First-principles data

crystal; space group; theory; result
SrY2IrO6 (strontium yttrium iridium oxide); P21/c, no. 14; DFT (r2SCAN); electron effective mass m* 22.00 mₑ
RbNaMgP2O7; Pna21; DFT (r2SCAN); "per-atom electron population of the occupied Rb(4p) states 6.0; normalized first moment of the occupied Rb 4p projected density of states about the VBM -8.63 eV; per-atom electron population of the occupied P(3p) states 1.1; normalized first moment of the occupied P 3p projected density of states about the VBM -5.09 eV; per-atom electron population of the occupied O(2p) states 5.1; normalized first moment of the occupied O 2p projected density of states about the VBM -2.77 eV"